Computed values

[r²SCAN+rVV10] ferroelectric Pca2_1 Hf0.5Zr0.5O2(001) film sandwiched between Pd(110) electrodes under short-circuit conditions, 8 cation planes thick, ordered alloy, fcc Pd strained to fit the film, abrupt single-domain model, polarization counted from cubic fluorite, polarized from bottom to top, with one O moved from the film's outermost layer into the electrode at the top interface, one per 79 Å², neutral cell, planes counted from the interface that the polarization points away from (remark: not checked against measurements; an electrode reconstructed; the defect may be spread over several sites): shift of the local bands in cation layer 7 caused by the defect, measured from the Fermi energy = -0.54 eV, shift of the local bands in cation layer 8 caused by the defect, measured from the Fermi energy = -0.40 eV
[r²SCAN+rVV10] short-circuited TaN(111)/wz-Al0.67Sc0.33N(0001)/TaN(111) heterostructure with each electrode terminated by its Ta plane, 8 cation planes thick, ordered alloy with zigzag chains of the rarer cation, rock-salt TaN strained to fit the film, abrupt single-domain model, polarized from bottom to top, with one N vacancy in the outermost layer at the bottom interface, one per 55 Å², neutral cell, planes counted from the interface that the polarization points away from (remark: not checked against measurements; the electrode is strained by up to 5.4%; an electrode reconstructed): shift of the local bands in cation layer 7 caused by the defect, measured from the Fermi energy = 0.04 eV, shift of the local bands in cation layer 8 caused by the defect, measured from the Fermi energy = 0.03 eV